{"formula": "Ge impurity at the Sigma 11 (113) symmetric tilt boundary about [1-10] in fcc Ir", "case": "Γ = 1/0.86 atoms/nm²", "xc": "RPBE", "remark": "the same calculation in r2SCAN missed its lab check", "min E_seg vs. substitutional solute in bulk Ir (E_seg < 0: segregation favored) [eV]": -0.54}